HgKN3O6 (R3, #146)
functional: BEEF-vdW
remark: doubtful
orientationally averaged effective hole mass (harmonic average): 1.588 m_e

hydrogen bromide phase III
functional: PBEsol+D3(BJ)
orientationally averaged effective hole mass (harmonic average): 1.237 m_e

Al3YB2N6 (P3m1, #156), at 10 GPa
functional: SCAN
orientationally averaged effective hole mass (harmonic average): 0.774 m_e

C4H8N2O4 (C2/m, #12), +2.4% shear strain between [100] and [010]
functional: DFT (LDA)
remark: doubtful
orientationally averaged effective hole mass (harmonic average): 5.686 m_e